DFT results

Mg-doped rock-salt SrO (4 Mg replacing Sr in 16 formula units), one SQS realization, zero-stress geometry, s.g. P1 by r2SCAN+rVV10 (remark: not checked against measurements) → average length of the bonds to magnesium 2.137 Å, shortest Mg–ligand distance 2.021 Å, ECN of Mg 4.2, maximum atomic displacement of Mg relative to its ideal position 0.64 Å, average length of the bonds to strontium 2.519 Å, shortest Sr–ligand distance 2.418 Å